[DFT-r2SCAN] Zn2PtO4 (space group P4322): electron density of states mass = 2.6 m_e, effective density of conduction states at 300 K = 1.1e+20 per cm³, distance to the next conduction band = 0.00 eV, hole mass = 5.3 m_e, hole density of states mass = 6.9 m_e, effective density of valence states at 300 K = 4.5e+20 per cm³
[DFT-r2SCAN] Zr2Cu2Zn (space group P4/mbm): mean Bader charge (Zr) = 1.51 e, mean Bader charge (Cu) = -1.25 e, mean Bader charge (Zn) = -0.52 e
[DFT-r2SCAN] Ag8BiSe6 (space group R-3): mean Bader basin volume (Ag) = 19.4 Å³, mean Bader basin volume (Bi) = 23.1 Å³, mean Bader basin volume (Se) = 28.5 Å³
[r2SCAN+rVV10] AlSCl (space group C2/m): hole mass (at 23° from [101]) = 0.92 m_e, hole mass (along b) = 2.1 m_e, hole mass (at 20° from [10−1]) = 4.5 m_e